Simulation summary

NiO$_{3}$Sn (R$\bar{3}$, no. 148), -0.75% axial strain in the [11$\bar{2}$0] direction
functional: PBEsol+DMFT
largest lasting moment of a d shell in the paramagnet: 1.890 μB
largest instantaneous moment of a d shell: 1.920 μB